Simulation summary

PbSnSSe in SnS-type monolayer form, Sn and Se up, Pb and S down, after relaxation of an initially polar structure | r2SCAN (remark: not checked against measurements) | Z_eff per metal atom over its polar displacement 4.6 e